Calculations on diffusion of the pair of substitutional Ta and a vacancy on Al sites along the (211) twin boundary in θ-CuAl2 with r²SCAN (remark: not checked against measurements) yield a defect segregation energy with respect to bulk CuAl₂ (negative = bound) of -0.35 eV. Calculations on diffusion of the interstitial N along the coincidence interface of Al-terminated θ-CuAl2(001) with TiN(001) (1:4 heterointerface supercell, azimuthal angle 0°, misfit strain of 0.3% and 0.3% accommodated in TiN) with PBEsol (remark: the same calculation in r2SCAN missed its lab check; an idealized interface) yield a defect segregation energy with respect to bulk CuAl₂ (negative = bound) of -0.05 eV.